Relaxed structures from a DFT study of interstitial H in amorphous In-Hf oxide (In:Hf = 5:1)

They can include metastable forms and reference structures, such as a clean host or a free molecule. Learned potentials proposed many of the starting structures, and made any amorphous part.

A periodic cell (HHf10In50O95, charge +1), relaxed in r2SCAN:
156
Lattice="12.6403 0 0 0 12.6403 0 0 0 12.6403" pbc="T T T"
O 3.677 9.515 0.005
In 3.525 6.929 0.08
O 11.917 9.454 0.07
In 1.493 9.579 0.139
O 0.017 4.293 0.203
O 2.923 4.865 0.19
O 5.483 5.931 0.249
O 8.039 5.976 0.272
O 1.772 11.758 0.27
O 9.266 9.004 0.467
In 12.592 0.17 0.607
Hf 7.454 9.903 0.73
In 0.151 6.402 0.825
In 9.585 7.048 1.202
In 10.523 10.487 1.327
O 7.179 0.913 1.447
In 8.869 2.337 1.632
O 6.925 8.09 1.642
In 4.074 11.027 1.555
O 10.42 3.963 1.852
Hf 6.759 5.693 1.922
O 6.181 10.893 1.988
O 12.52 1.604 2.056
O 2.15 2.959 2.1
O 5.03 4.211 2.11
O 3.46 6.933 2.192
O 11.413 7.453 2.225
O 1.432 9.437 2.196
O 8.708 10.967 2.177
In 12.558 3.642 2.357
O 11.892 11.652 2.365
O 7.63 3.853 2.456
O 0.877 5.467 2.536
In 2.966 4.892 2.581
O 8.671 6.214 2.95
O 3.049 12.107 3.067
Hf 7.394 12.176 3.119
O 9.433 1.012 3.172
O 4.125 9.612 3.212
In 5.821 8.558 3.302
In 2.364 1.469 3.522
In 6.005 3.029 3.531
In 2.517 8.216 3.544
In 0.999 11.014 3.486
In 11.559 0.886 3.706
O 6.126 6.496 3.704
In 9.759 4.454 3.802
Hf 11.577 7.798 4.23
O 7.005 1.326 4.265
O 11.607 3.131 4.279
O 4.273 2.069 4.44
O 9.745 8.795 4.387
O 0.889 0.232 4.505
O 5.85 11.603 4.533
O 0.88 7.353 4.591
O 12.113 9.869 4.572
O 2.997 4.862 4.738
In 8.366 7.269 4.75
O 10.505 6.11 4.928
In 3.873 10.992 4.943
O 2.125 9.883 4.988
O 8.365 11.614 4.962
O 6.849 8.693 5.106
In 10.259 10.777 5.063
O 8.678 3.355 5.181
In 8.946 1.255 5.338
O 5.659 4.215 5.28
O 1.792 2.547 5.393
O 3.751 7.523 5.384
O 10.81 0.239 5.521
In 5.57 0.751 5.722
In 5.362 6.255 5.699
Hf 3.734 3.421 6.033
In 2.006 6.23 5.99
In 12.498 3.157 6.185
In 7.015 10.423 6.278
O 7.482 6.096 6.387
O 11.582 7.971 6.441
O 3.764 12.577 6.433
In 0.585 9.552 6.461
In 7.327 3.929 6.61
In 1.782 0.738 6.671
O 4.839 10.194 6.782
O 5.915 2.361 7.031
O 0.587 5.03 7.039
In 11.196 5.985 7.007
O 10.751 3.97 7.14
O 10.713 10.723 7.085
O 1.451 11.387 7.215
O 3.957 5.097 7.301
In 3.811 8.534 7.297
O 6.579 12.237 7.327
O 1.787 7.852 7.352
O 8.999 1.192 7.452
O 3.039 2.381 7.584
O 0.044 1.618 7.655
O 8.16 9.251 7.775
O 5.374 7.219 7.873
In 10.427 8.907 7.989
In 10.636 12.567 8.017
O 9.684 6.784 8.245
In 7.521 7.187 8.282
In 4.767 11.754 8.389
In 7.097 1.291 8.529
O 0.064 9.382 8.5
O 7.87 3.409 8.599
In 9.982 3.248 8.891
In 0.782 4.868 9.239
Hf 4.409 5.844 9.225
In 1.518 11.184 9.237
O 3.154 8.89 9.284
O 2.419 6.192 9.518
O 12.298 6.636 9.452
Hf 1.235 8.02 9.46
O 5.934 10.298 9.509
O 5.163 0.869 9.587
O 10.64 1.399 9.646
In 3.623 2.353 9.551
O 12.286 12.147 9.601
O 2.041 0.66 9.705
Hf 0.153 1.652 9.801
O 6.574 5.77 9.761
O 9.527 11.408 9.757
In 7.971 10.002 9.928
O 11.834 3.616 9.994
O 1.695 3.219 10.072
O 10.483 8.857 10.083
O 3.514 11.209 10.138
O 4.666 4.101 10.2
In 10.183 6.783 10.347
O 8.131 7.866 10.25
O 7.704 1.246 10.536
In 7.306 3.957 10.56
O 9.364 4.634 10.564
Hf 4.542 9.471 10.742
O 0.987 9.742 10.739
In 11.489 10.508 10.686
O 4.576 7.355 10.827
In 9.512 0.394 11.182
In 3.049 0.108 11.547
In 6.725 7.061 11.58
O 0.398 1.565 11.817
O 6.38 9.195 11.808
O 3.499 2.138 11.906
O 6.503 2.867 12.146
In 10.76 3.989 12.055
O 7.714 11.629 12.06
Hf 6.526 0.659 12.187
In 1.707 3.192 12.327
O 10.928 6.348 12.291
O 1.502 7.466 12.268
O 10.916 11.874 12.31
O 9.767 2.142 12.425
In 4.731 3.854 12.537
H 11.552 8.577 12.524
O 4.819 12.323 12.614

A periodic cell (HHf10In50O95, charge +1), relaxed in HSE06:
156
Lattice="12.6403 0 0 0 12.6403 0 0 0 12.6403" pbc="T T T"
O 3.666 9.572 0.002
In 3.511 6.874 0.109
O 11.915 9.468 0.061
In 1.495 9.578 0.126
O 0.005 4.302 0.189
O 2.916 4.814 0.22
O 1.728 11.761 0.224
O 5.481 5.908 0.263
O 8.028 6.005 0.293
O 9.267 9.001 0.491
In 12.584 0.178 0.585
Hf 7.45 9.905 0.743
In 0.132 6.392 0.856
In 9.583 7.048 1.22
In 10.508 10.511 1.3
O 7.184 0.937 1.439
In 8.89 2.356 1.642
In 4.108 11.03 1.561
O 6.913 8.104 1.665
O 12.14 1.664 1.877
O 10.388 4.012 1.874
Hf 6.755 5.691 1.937
O 6.194 10.925 1.984
O 4.986 4.169 2.12
O 2.046 2.891 2.161
O 3.421 6.886 2.205
O 11.404 7.442 2.245
O 1.467 9.462 2.184
O 8.711 10.967 2.176
In 12.536 3.612 2.34
O 11.897 11.633 2.322
O 7.599 3.85 2.437
O 0.853 5.425 2.537
In 2.926 4.843 2.59
O 8.662 6.219 2.978
O 3.109 12.103 3.074
Hf 7.418 12.2 3.117
O 9.379 0.998 3.163
O 4.156 9.596 3.213
In 5.837 8.542 3.335
In 6.009 3.026 3.535
In 2.535 8.23 3.521
In 0.998 11.017 3.458
In 11.535 0.875 3.644
In 2.428 1.446 3.58
O 6.104 6.485 3.711
In 9.791 4.47 3.828
Hf 11.585 7.809 4.25
O 0.852 0.264 4.33
O 7.007 1.335 4.282
O 11.63 3.124 4.282
O 9.762 8.795 4.432
O 4.301 2.069 4.465
O 5.867 11.606 4.547
O 0.903 7.372 4.568
O 12.124 9.883 4.586
O 2.973 4.833 4.748
In 8.388 7.27 4.772
O 10.515 6.117 4.949
In 3.891 11.002 4.933
O 2.142 9.909 4.962
O 8.369 11.602 4.96
O 6.875 8.684 5.115
In 10.268 10.79 5.069
O 8.712 3.354 5.187
In 8.962 1.249 5.332
O 5.678 4.208 5.289
O 1.83 2.488 5.449
O 3.775 7.506 5.39
O 10.809 0.229 5.456
In 5.597 0.742 5.74
In 5.379 6.241 5.713
Hf 3.76 3.434 6.043
In 2.011 6.244 5.959
In 12.523 3.154 6.17
In 7.017 10.426 6.268
O 7.488 6.089 6.401
O 11.61 7.966 6.449
In 0.63 9.58 6.432
O 3.792 12.578 6.439
In 7.357 3.919 6.608
In 1.866 0.793 6.811
O 4.841 10.192 6.776
O 5.981 2.35 7.025
O 0.608 5.034 7.012
In 11.216 5.99 7.024
O 10.653 10.729 7.096
O 10.789 3.981 7.162
O 1.459 11.436 7.206
O 4 5.11 7.299
O 1.818 7.865 7.316
In 3.847 8.524 7.29
O 6.583 12.218 7.346
O 8.983 1.156 7.437
O 3.119 2.407 7.62
O 0.108 1.693 7.677
O 8.148 9.246 7.784
O 5.396 7.226 7.899
In 10.431 8.899 7.965
In 10.523 12.506 8.1
O 9.69 6.795 8.244
In 7.531 7.187 8.297
O 0.11 9.413 8.446
In 4.775 11.744 8.396
In 7.097 1.286 8.534
O 7.899 3.406 8.612
In 10.003 3.267 8.899
In 0.781 4.857 9.206
Hf 4.405 5.857 9.239
In 1.49 11.177 9.223
O 3.175 8.859 9.274
O 12.304 6.625 9.4
Hf 1.244 8.018 9.395
O 2.406 6.187 9.495
O 5.919 10.298 9.532
O 5.151 0.869 9.563
O 10.621 1.398 9.64
In 3.637 2.363 9.591
O 12.257 12.132 9.594
O 2.028 0.65 9.675
Hf 0.143 1.645 9.785
O 6.577 5.779 9.792
O 9.497 11.394 9.788
In 7.944 9.993 9.911
O 11.836 3.613 10
O 10.533 8.853 10.042
O 1.688 3.223 10.053
O 3.49 11.198 10.115
O 4.632 4.128 10.217
In 10.197 6.802 10.346
O 8.138 7.876 10.262
O 7.692 1.189 10.529
In 7.334 3.981 10.563
O 9.38 4.66 10.561
O 0.982 9.704 10.716
In 11.489 10.501 10.7
Hf 4.524 9.463 10.755
O 4.55 7.344 10.873
In 9.501 0.409 11.199
In 3.033 0.095 11.532
In 6.718 7.067 11.599
O 0.426 1.557 11.793
O 6.366 9.18 11.822
O 3.474 2.133 11.892
O 6.485 2.867 12.089
In 10.758 3.999 12.05
O 7.704 11.621 12.083
Hf 6.526 0.652 12.195
In 1.682 3.203 12.273
O 10.921 6.369 12.294
O 10.904 11.884 12.286
O 9.699 2.2 12.395
O 1.509 7.455 12.357
In 4.731 3.836 12.547
H 11.56 8.588 12.534
O 4.799 12.347 12.611

A periodic cell (HHf10In50O95, charge -1), relaxed in r2SCAN:
156
Lattice="12.6403 0 0 0 12.6403 0 0 0 12.6403" pbc="T T T"
In 3.546 6.975 0.097
O 11.958 9.489 0.087
O 0.021 4.297 0.2
O 2.941 4.893 0.171
O 5.494 5.958 0.249
In 1.407 9.576 0.161
O 8.053 5.986 0.271
O 1.79 11.766 0.297
O 9.204 8.995 0.385
In 12.569 0.16 0.629
Hf 7.468 9.958 0.713
In 0.13 6.434 0.783
In 9.625 7.087 1.144
In 10.626 10.344 1.436
O 7.104 1.001 1.494
In 4.037 11.04 1.528
In 8.87 2.367 1.639
O 6.863 8.131 1.598
O 10.431 3.955 1.863
Hf 6.784 5.713 1.912
O 6.15 10.934 1.967
O 12.63 1.661 2.071
O 2.249 2.97 2.066
O 5.068 4.222 2.088
O 8.694 11.029 2.099
O 3.555 6.971 2.221
O 1.386 9.443 2.235
O 11.393 7.08 2.291
In 12.572 3.709 2.36
O 11.94 11.76 2.416
O 7.665 3.895 2.489
O 0.994 5.477 2.471
In 3.031 4.907 2.569
O 8.654 6.304 2.931
H 10.726 9.284 2.884
O 3.036 12.12 3.066
Hf 7.392 12.183 3.087
O 9.446 1.049 3.155
O 4.091 9.638 3.187
In 5.732 8.503 3.256
In 2.349 1.487 3.501
In 6.014 2.997 3.482
In 2.488 8.224 3.526
In 0.989 11.041 3.522
In 11.58 0.931 3.675
O 6.132 6.474 3.71
In 9.755 4.518 3.773
Hf 11.492 7.896 4.196
O 7.032 1.34 4.282
O 11.64 3.179 4.279
O 4.279 2.057 4.418
O 0.815 7.379 4.532
O 5.856 11.617 4.519
O 0.921 0.265 4.559
O 12.138 9.932 4.691
O 3.041 4.891 4.751
In 8.293 7.268 4.778
O 10.459 6.142 4.927
O 9.699 8.765 4.92
In 3.881 11.008 4.915
O 8.371 11.624 4.934
O 6.773 8.709 5.049
O 2.148 9.883 4.992
In 10.281 10.839 5.088
O 8.724 3.377 5.185
O 5.672 4.181 5.231
In 8.974 1.273 5.332
O 1.816 2.583 5.387
O 3.74 7.52 5.351
O 10.829 0.283 5.482
In 5.585 0.747 5.711
In 5.311 6.205 5.685
In 1.937 6.249 5.919
Hf 3.755 3.401 6.03
In 12.513 3.141 6.192
In 7.017 10.413 6.239
O 7.435 6.071 6.389
O 3.771 12.589 6.418
O 11.701 7.914 6.455
In 0.642 9.535 6.471
In 7.317 3.908 6.577
In 1.784 0.741 6.668
O 4.836 10.2 6.749
In 11.181 5.958 6.95
O 5.889 2.359 7.021
O 0.592 5.026 7.031
O 10.766 3.946 7.145
O 10.654 10.765 7.128
O 1.478 11.397 7.233
O 4.056 5.05 7.305
O 1.832 7.819 7.332
In 3.836 8.527 7.266
O 6.576 12.23 7.317
O 8.984 1.181 7.463
O 3.043 2.38 7.586
O 0.102 1.661 7.7
O 8.117 9.221 7.758
O 5.379 7.22 7.872
In 10.409 8.877 7.863
O 9.693 6.765 8.214
In 10.491 12.484 8.203
In 7.521 7.14 8.278
In 4.736 11.749 8.361
In 7.072 1.287 8.533
O 0.119 9.374 8.481
O 7.855 3.409 8.563
In 9.968 3.234 8.885
In 0.778 4.86 9.242
Hf 4.427 5.844 9.222
O 3.196 8.863 9.257
In 1.44 11.176 9.25
O 2.437 6.166 9.501
O 12.325 6.642 9.493
Hf 1.265 8.016 9.452
O 5.904 10.301 9.467
O 5.138 0.867 9.562
In 3.598 2.355 9.558
O 2.001 0.649 9.707
O 10.604 1.397 9.698
O 12.214 12.097 9.704
Hf 0.124 1.637 9.825
O 6.57 5.755 9.773
O 9.383 11.448 9.813
In 7.944 9.941 9.882
O 11.827 3.604 9.991
O 10.436 8.921 9.955
O 1.68 3.214 10.098
O 3.485 11.208 10.118
O 4.663 4.093 10.194
O 8.146 7.82 10.232
In 10.222 6.846 10.324
O 9.356 4.62 10.52
O 7.669 1.341 10.55
In 7.327 3.933 10.55
Hf 4.528 9.485 10.726
O 1.045 9.691 10.72
O 4.6 7.367 10.831
In 11.473 10.412 10.885
In 9.445 0.392 11.267
In 3.011 0.103 11.536
In 6.74 7.087 11.592
O 6.427 9.251 11.733
O 0.421 1.554 11.842
O 3.515 2.138 11.887
In 10.755 4.019 12.033
O 7.663 11.754 12.113
Hf 6.47 0.728 12.216
O 6.508 2.926 12.185
O 10.903 6.271 12.235
O 1.538 7.457 12.284
O 9.733 2.193 12.424
In 1.721 3.185 12.372
O 10.842 11.915 12.391
In 4.729 3.897 12.501
O 3.66 9.504 12.638
O 4.787 12.344 12.602

A periodic cell (HHf10In50O95, charge -1), relaxed in HSE06:
156
Lattice="12.6403 0 0 0 12.6403 0 0 0 12.6403" pbc="T T T"
In 3.522 6.92 0.115
O 11.975 9.543 0.084
In 1.416 9.587 0.149
O 0.003 4.305 0.188
O 2.921 4.845 0.19
O 1.741 11.783 0.24
O 5.482 5.938 0.262
O 8.031 6.005 0.292
O 9.221 8.988 0.413
In 12.545 0.161 0.591
Hf 7.488 9.967 0.711
In 0.11 6.419 0.809
In 9.607 7.075 1.162
In 10.638 10.343 1.444
O 7.114 1.019 1.495
In 4.08 11.033 1.539
O 6.87 8.149 1.604
In 8.888 2.384 1.654
O 10.404 3.982 1.899
Hf 6.764 5.708 1.928
O 12.382 1.69 1.95
O 6.178 10.943 1.971
O 2.151 2.924 2.124
O 5.023 4.188 2.099
O 8.711 11.032 2.094
O 3.489 6.922 2.219
O 1.446 9.48 2.222
O 11.377 7.11 2.291
In 12.55 3.68 2.354
O 11.966 11.753 2.392
O 7.63 3.888 2.472
O 0.952 5.44 2.481
In 2.984 4.868 2.583
H 10.752 9.32 2.912
O 8.636 6.295 2.964
O 3.081 12.114 3.058
Hf 7.427 12.2 3.089
O 9.411 1.035 3.152
O 4.136 9.616 3.192
In 5.805 8.54 3.28
In 2.415 1.468 3.546
In 6.014 2.994 3.487
In 2.517 8.238 3.508
In 1.001 11.048 3.504
In 11.576 0.913 3.641
O 6.097 6.493 3.702
In 9.775 4.522 3.803
Hf 11.51 7.907 4.205
O 7.033 1.344 4.295
O 11.659 3.162 4.292
O 4.302 2.058 4.436
O 0.929 0.283 4.493
O 0.843 7.401 4.515
O 5.875 11.616 4.525
O 12.155 9.945 4.706
O 3.028 4.878 4.767
In 8.326 7.264 4.803
O 10.475 6.144 4.936
O 9.721 8.76 4.917
In 3.906 11.005 4.907
O 8.379 11.608 4.933
O 2.169 9.904 4.971
O 6.822 8.708 5.066
In 10.289 10.834 5.098
O 8.741 3.373 5.192
O 5.686 4.182 5.234
In 8.986 1.267 5.327
O 10.827 0.266 5.431
O 1.843 2.559 5.419
O 3.756 7.507 5.371
In 5.601 0.736 5.719
In 5.321 6.196 5.678
In 1.94 6.267 5.899
Hf 3.772 3.405 6.047
In 12.534 3.149 6.186
In 7.027 10.418 6.244
O 7.441 6.067 6.396
O 3.783 12.581 6.4
O 11.716 7.912 6.455
In 0.682 9.552 6.451
In 7.329 3.9 6.573
In 1.812 0.754 6.69
O 4.843 10.195 6.746
O 5.925 2.351 7.008
O 0.604 5.04 7.015
In 11.189 5.966 6.955
O 10.597 10.77 7.138
O 10.793 3.96 7.16
O 1.486 11.42 7.238
O 4.091 5.047 7.314
O 1.855 7.837 7.307
In 3.87 8.516 7.27
O 6.573 12.22 7.327
O 8.967 1.151 7.446
O 3.084 2.37 7.598
O 0.133 1.687 7.689
O 8.112 9.211 7.764
O 5.397 7.217 7.895
In 10.439 8.878 7.865
O 9.706 6.78 8.218
In 10.425 12.455 8.242
In 7.531 7.136 8.289
O 0.133 9.39 8.44
In 4.739 11.742 8.362
In 7.066 1.286 8.531
O 7.868 3.406 8.564
In 9.976 3.247 8.882
In 0.774 4.863 9.223
Hf 4.426 5.847 9.233
O 3.215 8.842 9.25
In 1.422 11.181 9.25
Hf 1.272 8.021 9.401
O 5.121 0.87 9.529
O 2.428 6.168 9.483
O 12.332 6.642 9.48
O 5.894 10.3 9.479
In 3.591 2.355 9.572
O 1.983 0.641 9.72
O 10.588 1.398 9.681
O 12.19 12.084 9.694
Hf 0.115 1.633 9.805
O 6.567 5.752 9.802
O 9.347 11.437 9.836
O 10.468 8.921 9.948
In 7.922 9.928 9.862
O 11.824 3.607 9.978
O 1.668 3.219 10.073
O 3.477 11.204 10.099
O 4.624 4.103 10.204
O 8.148 7.817 10.239
In 10.234 6.864 10.329
O 7.657 1.315 10.543
In 7.344 3.939 10.55
O 9.36 4.62 10.512
Hf 4.518 9.479 10.734
O 1.049 9.663 10.695
O 4.578 7.361 10.874
In 11.467 10.418 10.893
In 9.433 0.406 11.271
In 3.015 0.09 11.533
In 6.73 7.088 11.607
O 6.43 9.242 11.737
O 0.386 1.575 11.816
O 3.478 2.134 11.882
In 10.759 4.016 12.01
O 6.481 2.925 12.141
O 7.66 11.759 12.131
Hf 6.476 0.732 12.232
O 10.883 6.272 12.239
In 1.685 3.185 12.327
O 9.686 2.233 12.412
O 1.533 7.455 12.364
O 10.82 11.926 12.371
In 4.715 3.882 12.505
O 3.657 9.564 12.633
O 4.78 12.373 12.617

A periodic cell (HHf10In50O95, charge +1), relaxed in r2SCAN:
156
Lattice="12.6403 0 0 0 12.6403 0 0 0 12.6403" pbc="T T T"
O 3.598 9.5 0.022
In 3.573 6.984 0.116
O 11.929 9.556 0.084
O 0.073 4.264 0.244
O 2.997 4.907 0.21
O 5.535 5.961 0.208
O 8.072 6.04 0.194
In 1.381 9.575 0.17
O 1.822 11.777 0.3
O 9.178 9.008 0.444
In 12.617 0.147 0.666
In 0.152 6.435 0.812
Hf 7.371 9.858 0.858
In 9.655 7.09 1.11
In 10.532 10.46 1.306
O 7.208 0.907 1.413
In 4 11.057 1.535
In 8.879 2.3 1.62
O 6.819 8.054 1.696
O 10.474 3.888 1.843
Hf 6.829 5.705 1.871
O 6.119 10.983 1.988
O 2.239 3.002 2.092
O 5.099 4.233 2.083
O 0.084 1.583 2.158
O 11.425 7.419 2.223
O 1.369 9.453 2.24
O 8.687 10.951 2.183
O 3.622 7.015 2.28
In 12.626 3.664 2.388
O 7.689 3.857 2.442
O 11.849 11.69 2.435
O 0.963 5.507 2.507
In 3.04 4.929 2.571
O 8.719 6.248 2.864
O 3.003 12.132 3.083
Hf 7.369 12.179 3.108
O 9.456 1.03 3.187
O 4.051 9.659 3.201
In 5.511 8.29 3.284
In 2.315 1.483 3.509
In 0.953 11.026 3.539
In 6.035 3.081 3.555
In 2.427 8.246 3.56
In 11.562 0.897 3.716
O 6.217 6.357 3.739
In 9.734 4.46 3.75
O 7 1.343 4.242
Hf 11.522 7.795 4.223
O 11.615 3.142 4.27
O 9.697 8.795 4.344
O 4.266 2.095 4.445
O 5.826 11.64 4.542
O 0.883 0.229 4.591
O 0.833 7.341 4.6
O 12.072 9.862 4.596
O 2.991 4.869 4.724
In 8.259 7.312 4.662
O 10.499 6.086 4.892
In 3.848 11.013 4.917
O 6.688 8.668 5.006
O 2.091 9.892 5.046
O 8.35 11.628 4.951
In 10.218 10.761 5.081
O 8.666 3.374 5.17
In 8.926 1.267 5.338
O 5.652 4.212 5.319
O 3.768 7.519 5.333
O 1.772 2.56 5.393
O 10.798 0.255 5.538
In 5.557 0.771 5.717
In 5.384 6.256 5.764
Hf 3.714 3.437 6.018
In 1.995 6.236 5.97
In 12.486 3.15 6.179
In 6.966 10.402 6.195
O 7.503 6.12 6.405
O 11.501 7.971 6.436
O 3.736 12.596 6.447
In 0.497 9.569 6.505
In 7.347 3.952 6.63
In 1.763 0.727 6.668
O 4.81 10.22 6.758
O 5.949 2.354 7.038
O 0.579 5.027 7.012
In 11.143 5.98 6.951
O 10.747 3.962 7.143
O 10.785 10.747 7.094
In 3.784 8.56 7.241
O 3.964 5.136 7.284
O 1.762 7.875 7.325
O 1.367 11.386 7.274
O 6.568 12.224 7.317
O 9.047 1.216 7.463
O 8.235 9.202 7.505
O 3 2.434 7.593
O 12.628 1.555 7.653
In 10.836 0.024 7.877
O 5.373 7.269 7.853
In 10.36 8.942 8.01
O 9.7 6.755 8.319
In 7.546 7.323 8.266
In 4.724 11.782 8.361
In 7.111 1.275 8.513
O 12.568 9.286 8.55
O 7.864 3.398 8.629
In 9.986 3.186 8.876
In 0.87 4.807 9.174
Hf 4.441 5.908 9.216
O 3.154 8.898 9.238
In 1.486 11.196 9.29
Hf 1.261 8.013 9.434
In 3.663 2.394 9.542
O 2.456 6.188 9.482
O 12.4 6.554 9.453
O 5.833 10.324 9.499
O 5.153 0.883 9.571
O 10.675 1.365 9.626
O 2.042 0.687 9.693
O 12.283 12.119 9.722
O 6.661 5.912 9.76
Hf 0.179 1.644 9.874
O 9.594 11.208 9.905
O 11.87 3.607 9.965
O 1.739 3.216 10.12
O 3.468 11.23 10.142
O 4.765 4.149 10.156
O 8.051 8.215 10.2
O 10.495 8.619 10.196
In 7.736 10.326 10.228
In 10.468 6.448 10.277
H 9.504 8.602 10.41
O 7.712 1.007 10.497
In 7.307 4.073 10.539
O 9.417 4.547 10.566
O 1.031 9.677 10.712
O 4.569 7.381 10.814
Hf 4.457 9.489 10.762
In 11.491 10.426 10.836
In 9.585 0.372 11.146
In 3.045 0.147 11.541
In 6.765 7.175 11.554
O 0.427 1.57 11.871
O 3.556 2.175 11.893
O 6.258 9.245 11.892
O 6.549 2.858 12.058
In 10.805 3.912 12.132
O 7.631 11.538 12.079
Hf 6.524 0.648 12.172
O 10.959 6.183 12.297
O 1.552 7.456 12.318
O 9.737 2.131 12.394
In 1.775 3.207 12.387
O 10.883 11.975 12.397
In 4.794 3.886 12.517
O 4.806 12.335 12.591

A periodic cell (HHf10In50O95, charge +1), relaxed in HSE06:
156
Lattice="12.6403 0 0 0 12.6403 0 0 0 12.6403" pbc="T T T"
O 3.585 9.554 0.012
In 3.567 6.946 0.136
In 1.368 9.591 0.146
O 11.919 9.63 0.06
O 0.063 4.271 0.24
O 2.993 4.876 0.224
O 5.534 5.938 0.219
O 8.064 6.07 0.225
O 1.776 11.795 0.245
O 9.172 9.013 0.485
In 12.604 0.16 0.637
In 0.142 6.423 0.843
Hf 7.353 9.842 0.899
In 9.649 7.101 1.136
In 10.508 10.509 1.283
O 7.213 0.918 1.417
In 4.014 11.054 1.54
In 8.875 2.307 1.626
O 6.791 8.048 1.742
O 10.46 3.9 1.856
Hf 6.821 5.707 1.888
O 6.113 10.998 2
O 12.616 1.599 2.095
O 2.203 2.976 2.133
O 5.078 4.212 2.096
O 11.422 7.42 2.231
O 1.389 9.499 2.219
O 8.676 10.951 2.191
O 3.601 6.994 2.29
In 12.621 3.646 2.386
O 7.672 3.855 2.439
O 11.846 11.689 2.424
O 0.949 5.474 2.514
In 3.021 4.904 2.578
O 8.712 6.252 2.894
O 3.024 12.132 3.071
Hf 7.369 12.187 3.116
O 9.446 1.039 3.183
O 4.063 9.648 3.202
In 5.487 8.254 3.329
In 2.361 1.473 3.532
In 2.422 8.274 3.524
In 0.943 11.04 3.525
In 6.033 3.084 3.567
In 11.557 0.894 3.692
In 9.745 4.466 3.759
O 6.207 6.336 3.765
O 6.994 1.348 4.248
Hf 11.521 7.799 4.233
O 11.63 3.132 4.272
O 9.703 8.783 4.375
O 0.894 0.248 4.545
O 4.274 2.092 4.466
O 0.852 7.368 4.573
O 12.073 9.876 4.616
O 5.83 11.647 4.554
O 2.98 4.867 4.732
In 8.245 7.324 4.676
O 10.54 6.069 4.885
In 3.863 11.011 4.909
O 8.352 11.618 4.947
O 6.694 8.677 4.998
O 2.097 9.917 5.017
In 10.214 10.756 5.099
O 8.687 3.373 5.168
In 8.927 1.265 5.32
O 5.658 4.184 5.343
O 3.802 7.507 5.336
O 1.781 2.549 5.415
O 10.799 0.247 5.505
In 5.568 0.762 5.734
In 5.39 6.219 5.789
In 1.992 6.257 5.935
Hf 3.706 3.442 6.022
In 12.499 3.156 6.168
In 6.976 10.395 6.195
O 7.508 6.099 6.413
O 11.518 7.955 6.431
O 3.744 12.581 6.434
In 0.536 9.58 6.479
In 7.374 3.929 6.634
In 1.785 0.727 6.666
O 4.816 10.214 6.759
In 11.141 5.972 6.938
O 6.032 2.32 7.04
O 0.591 5.04 6.996
O 10.773 3.962 7.146
O 10.727 10.774 7.116
In 3.83 8.541 7.239
O 3.988 5.125 7.292
O 1.798 7.89 7.286
O 1.359 11.405 7.277
O 6.57 12.197 7.326
O 9.04 1.185 7.426
O 8.26 9.136 7.433
O 12.633 1.548 7.626
O 3.038 2.411 7.593
In 10.853 0.067 7.819
O 5.396 7.251 7.868
In 10.37 8.935 7.974
O 9.723 6.737 8.328
In 7.567 7.31 8.273
In 4.739 11.766 8.368
In 7.141 1.242 8.513
O 12.586 9.293 8.491
O 7.904 3.387 8.643
In 10.016 3.235 8.894
In 0.877 4.817 9.154
Hf 4.441 5.905 9.229
O 3.184 8.873 9.225
In 1.464 11.207 9.291
Hf 1.272 8.024 9.374
O 5.145 0.879 9.543
In 3.668 2.388 9.545
O 2.454 6.192 9.46
O 12.424 6.563 9.472
O 5.838 10.328 9.536
O 10.671 1.385 9.588
O 2.03 0.685 9.707
O 12.265 12.12 9.722
O 6.667 5.9 9.786
Hf 0.18 1.654 9.86
O 11.889 3.621 9.938
O 9.559 11.201 9.987
O 1.741 3.223 10.091
O 3.455 11.221 10.12
O 4.738 4.15 10.158
O 8.043 8.218 10.196
O 10.49 8.631 10.153
In 10.502 6.469 10.285
In 7.718 10.318 10.312
H 9.5 8.607 10.351
O 7.701 0.956 10.502
In 7.33 4.068 10.538
O 9.436 4.574 10.579
O 1.026 9.649 10.679
O 4.55 7.366 10.85
Hf 4.446 9.479 10.767
In 11.456 10.451 10.827
In 9.602 0.417 11.12
In 3.048 0.137 11.532
In 6.763 7.163 11.562
O 0.391 1.601 11.851
O 3.527 2.176 11.888
O 6.253 9.209 11.918
O 6.536 2.859 12.027
O 7.578 11.509 12.126
Hf 6.526 0.633 12.189
In 10.786 3.94 12.168
In 1.752 3.214 12.348
O 10.953 6.203 12.313
O 9.694 2.178 12.38
O 1.561 7.463 12.421
O 10.853 12.028 12.403
In 4.79 3.87 12.52
O 4.788 12.364 12.608
